DFT-HSE06 run on quartz (SiO2) [No. 154], complex formed by a C-for-O substitution and the K interstitial, lowest-energy configuration for each charge state (remark: not checked against measurements) finished: formation energy relative to the unstrained crystal at -1.5% hydrostatic volume strain, charge -1, Fermi energy at the valence band edge = 85 meV, formation energy relative to the unstrained crystal at +1.5% hydrostatic volume strain, charge -1, Fermi energy at the valence band edge = -73 meV, ΔE_form (-2% biaxial strain, (001) plane, q = -1, EF at VBM) = 250 meV, ΔE_form (+2% biaxial strain, (001) plane, q = -1, EF at VBM) = -194 meV, strain-induced shift in formation energy for the lowest-energy defect orientation, uniaxial stress along [100], -1% strain, q = -1, EF = E_VBM = 25 meV, strain-induced shift in formation energy for the lowest-energy defect orientation, uniaxial stress along [100], +1% strain, q = -1, EF = E_VBM = -81 meV